Simulation summary

ZrSi3O8 (P-4m2) was studied in PBE (remark: doubtful), where its conduction-band effective mass equals 1.54 mₑ.